At the r²SCAN+rVV10//rev-vdW-DF2 level, CH3CH2OH adsorbed on Rh(111) precovered with 3.0 PF3 per nm² (1.01 nm² cell) (remark: the same calculation in rev-vdW-DF2 missed its lab check on clean surfaces; the slab's lower magnetic state isn't used) shows an adsorption energy (negative values indicate binding) of -1.08 eV and a change in adsorption energy relative to the clean surface (positive = weaker binding) of -0.13 eV.
At the optB86b-vdW on r²SCAN geometries level, migration of the Rh interstitial in WSi2 in I4/mmm, tetragonal (remark: not checked against measurements; may not be converged with the cell's size) shows a highest saddle-point energy along the Rh diffusion path relative to bulk Rh of 6.97 eV.